* La4CNTeCl3 in No. 160: r2SCAN+D4 volume 27.3 Å³ per atom
* SrAl2S4 in No. 66: r2SCAN meta-GGA electronic part of the relative permittivity at the r²SCAN level 4.21
* CsTiBr4 in No. 63, bands: r2scan: r2SCAN meta-GGA bandwidth W of the frontier d states 0.94 eV, largest transfer integral within the frontier d-band manifold 0.121 eV, frontier d-level spread 0.20 eV
* Li8Ga3 in No. 166: DFT (PBE) formation energy -0.24 eV atom⁻¹
* MnCrO4 in No. 63: spin-polarised G0W0@r2SCAN lowest empty d level relative to the conduction band minimum (G0W0 on top of r²SCAN) 0.00 eV
* K2FeF6 in No. 139: DFT (PBE) maximum local moment m_max 2.99 μB, net magnetization 0.31 T
* Lu2O3 in R-3c, no spin: HSE06 hybrid DFT calculated minimum direct band gap 5.87 eV, crystal density 9.63 g cm⁻³; vs expt.: Lu2O3 (cubic, Ia-3): band gap 5.8 eV; Lu2O3 (phase not stated): density 9.42 g/cm³ (cubic)
* AgAuI4 in No. 13: DFT (PBE) net spin moment 0.00 μ_B/atom
* Si2H6Te in No. 34: r2SCAN+D4 calculated energy band gap 3.20 eV
* Gd3NiGe2 in No. 62: r2SCAN meta-GGA crystal density 8.17 g cm⁻³, decomposition energy (negative if stable) -44 meV/atom, cohesive energy (E_coh) 4.92 eV atom⁻¹, N(E_F) 0.41 per eV per atom
* NaYSi2O4(OH)4 in No. 1: r2SCAN+rVV10 crystal density 3.34 g cm⁻³, decomposition energy (negative if stable) 18 meV/atom, cohesive energy (E_coh) 5.34 eV atom⁻¹
* Lu4MnS7 in No. 8: r2SCAN meta-GGA calculated energy band gap 1.21 eV